Simulation summary

Crystal  Space group  System  Method  Result
zinc blende SiGe (110) surface  F4̄3m, #216  H-capped slab of thickness 9.9 Å  DFT-LDA  valence band maximum below the vacuum level 4.59 eV
ThTe2I2  C2/m  sheet, 2 layers  r2SCAN+D3(BJ)  energy of cleavage 0.23 J/m2
VTiSiGe  Pmm2, #25  substitutional In on the Si site (In(Si)), x_In = 25%  r2SCAN meta-GGA  DOS within ~0.4 eV of E_F 0.678 states/eV per atom
Ca₂Rb₂AsSb  P4mm, #99  substitutional Ba on the Rb site (Ba(Rb)) (next to 4 As, 4 Ca, 4 Rb and 2 Sb), 12.5% Ba-doped, under +1.5% (001) epitaxial strain  DFT (PBEsol)  theoretical largest eigenvalue gap in the neighborhood of the Fermi level 1.296 eV; theoretical highest occupied to lowest unoccupied eigenvalue gap 0.000 eV
Ga₂Y  P6/mmm, #191  neutral Ga monovacancy (V(Ga)), 24-atom supercell, Ga-rich conditions  DFT (PBE)  E_form 1.48 eV
In4Al2N5P  Cm  Ge substituting for Al (site 2 of 2), 1 in 4  DFT (PBEsol)  DOS within ~0.4 eV of E_F 0.098 states/eV per atom
Pd  Fm-3m  -  DFT (PBE)  DOS within ~0.2 eV of E_F 2.256 states/eV per atom; average Fermi velocity 2.797 10⁵ m/s
InAl₃P₂Sb₂ (010) surface  Cm, #8  slab thickness = 10.6 Å  HSEsol  valence band maximum below the vacuum level 5.63 eV